{"compound": "rhombohedral Ca3MoO6", "space_group": "R3, rhombohedral", "method": "r²SCAN", "formation energy from the elements [eV atom⁻¹]": -2.9}
{"compound": "triclinic Sc2Zr5GeS14", "space_group": "P-1, triclinic", "method": "r²SCAN", "compression modulus [GPa]": 37}
{"compound": "hexagonal NaSc2Mg2B6", "space_group": "P-6m2, hexagonal", "method": "r2SCAN+rVV10", "G [GPa]": 56, "elastic modulus (E) [GPa]": 140}
{"compound": "HfTiO4", "space_group": "C2/m", "system": "(001) surface, on: cation", "method": "r²SCAN", "adsorption energy of H2O at a cation site [eV]": -0.85, "adsorption energy of NH3 at a cation site [eV]": -1.12, "cation-site adsorption energy of H2O relative to that of NH3 [eV]": 0.27}